Within RPBE, a (0001) slab of Ga₂Ni₃GeSi₃ (space group P3m1) (remark: on the Si side of (0001), next to Ni and Si) is found to have an E_ads(dissociated H₂, adjacent fragments, RPBE) of 0.08 eV.
Within the study of doping limits (r²SCAN, against HSE06's band edges), Sr2HfTiO6 (space group Pc) is found to have a p-type doping limit above the VBM of 1.30 eV and an n-type doping limit (E_CBM − EF) of -0.76 eV.